Calculated properties

| formula | symmetry | theory | remark | E_form [eV atom⁻¹] | experiment |
|---|---|---|---|---|---|
| Co4HfZrSi4 | C2/m | DFT-PBE | doubtful: it includes the strain energy of another functional's geometry | -0.76 | - |
| lead mercury telluride PbHgTe2 | R-3m | DFT (LDA) | - | -0.27 | - |
| MnBa2Ge2O8 | P4bm | PBE+U | - | -2.45 | - |
| TaAl | Pm-3m | WC | - | 0.10 | TaAl (phase not stated): formation enthalpy -19.2 kcal/mol (298 K) |
| copper indium aluminum oxide Cu2InAlO4 | P-3m1 | RPBE | - | -1.35 | - |
| titanium niobium silicide Ti3NbSi8 | C222 | DFT-PBEsol | - | -0.67 | - |
| hafnium titanium iodide HfTiI8 | C2 | PBE+D3(BJ) | - | -1.15 | - |
| Cu3Si4O12 | Im-3 | DFT-PBEsol | - | -1.87 | - |
| lutetium palladium germanide LuPdGe | P63mc | DFT-r2SCAN | - | -0.95 | - |
| HfNbW2Mo4 intermetallic | P4/mmm | SevenNet-0 (machine-learned potential) | - | -0.15 | - |
| AuZn intermetallic | R-3m | DFT-PBEsol | - | -0.14 | AuZn (Pm-3m): formation enthalpy -46.1 kJ/mol, or -0.239 eV/atom (298 K) |
| Sc4InN5 | I4/mmm | DFT-PBEsol | - | -1.62 | - |
| Mn2SeTe | P3m1 | DFT-PBE | not the ground state | -0.20 | - |
| NbMo3C3Si | Immm | LAK | doubtful: it includes the strain energy of another functional's geometry | 0.35 | - |
| barium strontium iridium oxide BaSrIrO4 | I4mm | DFT-PBEsol | - | -2.03 | - |
| TiSi2C3 | P3m1 | PET-OMat-S (machine-learned potential) | - | -0.14 | - |